At the DFT (r2SCAN) level, LuInO3 (space group Pnma) (remark: has imaginary modes) shows a lowest phonon frequency ω_min (imaginary shown as negative) of -35 cm⁻¹, a maximum phonon frequency of 668 cm⁻¹ and a highest longitudinal-optic mode frequency at the Brillouin zone centre of 668 cm⁻¹.
According to r2SCAN+U, NiV(BO3)2 (space group P-1) (at 300 K) has a frequency below which phonons contribute 50% of κL in 100 nm grains of 143 cm⁻¹ and a frequency below which phonons contribute 90% of κL in 100 nm grains of 302 cm⁻¹.
At the r2SCAN+rVV10 level, KAuS (space group Cmcm) shows a cv at 298 K of 0.263 J/(g K).
According to r2SCAN+rVV10 and r2SCAN, BaLaAuSeS2 (space group Cmcm) has a wavenumber ν̃ of the most intense IR line of 160 cm⁻¹, an absolute infrared intensity of the most intense band of 452 km/mol, a total infrared intensity of 1865 km/mol and a maximum polar-mode LO frequency ωLO of 264 cm⁻¹.
At the DFT (r2SCAN) level, calcium zirconate (space group R-3) (at 300 K) shows a lattice heat conductivity of 10 W/(m K), a κL (isotopically pure) of 10 W/(m K), a lattice thermal conductivity κL for 100 nm grains of 6.0 W/(m K), a lattice thermal diffusivity of 4.3 mm²/s, an isochoric volumetric heat capacity of 2.39 MJ/(m³ K) and a Cv-weighted anharmonic phonon linewidth as % of frequency of 1.8. In the lab, CaZrO3 (Pnma) shows a thermal conductivity of 4.6 W/(m K) (commercial dielectric ceramic grade).
According to r2SCAN+U, Ni4Mo4O17(O2) (space group P1) has a smallest oxygen–oxygen separation d_min of 1.21 angstrom, a minimum molybdenum–oxygen bond distance d_min of 1.73 angstrom and a minimum nickel–oxygen bond distance d_min of 1.78 angstrom.
According to r2SCAN+rVV10, Ba2BiInS5 (space group Cmc21) (at 300 K) has a median MFP of heat-carrying phonons of 21 nm, a v_median of heat-carrying phonons of 1.8 km s⁻¹ and a κ-weighted median phonon relaxation time of 12 ps.
At the DFT (r2SCAN) level, Sr6Y2Al4O15 (space group C2) shows a largest component of the Pockels tensor of 1.94 pm/V, a maximum n³r of 11.3 pm/V and a largest n³r divided by the dielectric constant along the field of 0.53 pm/V.